First-principles data

r2SCAN predicts that Sr2NiAuSn4 [Amm2] has a shear modulus G of 28.9 GPa, a modulus of elasticity of 74.7 GPa, a Poisson's coefficient ν of 0.29, a density ρ of 7.26 g cm⁻³, a bulk modulus (K) of 57.9 GPa and an A^U of 0.26.